DFT results

Compound; Method; Remark; Thermochemical onset at 0 K [eV]
gas-phase electron-impact dissociative ionization FeCl + e⁻ → Fe⁺ + Cl + 2e⁻; CCSD(T)//ωB97X-D3(BJ); "not checked against measurements; a ground state's spin is unsure"; 11.32
the gas-phase dissociative electron attachment e⁻ + CrO2F → CrO2⁻ + F; PBE0-D3(BJ)//ωB97X-D3(BJ); "not checked against measurements; the double hybrid and the other functionals disagree"; 2.23
gas-phase ion-pair formation e⁻ + SnMe3(SiCl3) → SnMe3⁺ + SiCl3⁻ + e⁻; ωB97M-V//ωB97X-D3(BJ); not checked against measurements; 6.33
gas-phase dissociative ionization e⁻ + ZnMeI → ZnMe + I⁺ + 2 e⁻; B2GP-PLYP-D3(BJ)//ωB97X-D3(BJ); not checked against measurements; 13.72